Ba6As2ON (space group P2_1/c) | r2SCAN+rVV10 | resistivity–mean free path product along the worst axis 65.9 ×10⁻¹⁶ Ω m²
intermetallic TiCrAl6 (space group P4/mmm) | DFT-r2SCAN | resistivity–mean free path product along the worst axis 21.1 ×10⁻¹⁶ Ω m² | current spin polarisation P -45 %
intermetallic Zr2Cu3AuAl2 (space group P3m1) | DFT-r2SCAN | resistivity–mean free path product along the worst axis 20.4 ×10⁻¹⁶ Ω m²
intermetallic Ca5In2Sn (space group I4/mcm) | DFT-r2SCAN | resistivity–mean free path product along the worst axis 42.9 ×10⁻¹⁶ Ω m²